Computed values

Compound  Space group  System  Functional  Remark  E_surf [J/m²]
(010)-oriented CN surface  #58  13.2 Å slab  LDA  doubtful: it includes the strain energy of another functional's geometry  2.32
Au3Sn2Bi2  C2/m  (110) surface, 12.1 Å film  HISS  doubtful: it includes the strain energy of another functional's geometry  0.63
InNiSb  F-43m  (110) surface, 10.9 Å film  SevenNet-l3i5 (machine-learned potential)  -  0.60
AuAlS2  P2/c  (010) surface, 10.6 Å film  HSE06  -  0.13
(100)-oriented HfRuPtSi2 surface  #119  5.9 Å slab  LDA  doubtful: it includes the strain energy of another functional's geometry  2.42
(100)-oriented LaPdGeP surface  #129  10.4 Å slab  PBEsol  -  1.26
IrPt  P4/nmm  (100) surface, 6.8 Å film  vdW-DF3-opt2  doubtful: it includes the strain energy of another functional's geometry  2.78
(11-20)-oriented Ti2Cr2CN3 surface  #166  5.9 Å slab  LDA  doubtful: it includes the strain energy of another functional's geometry  2.58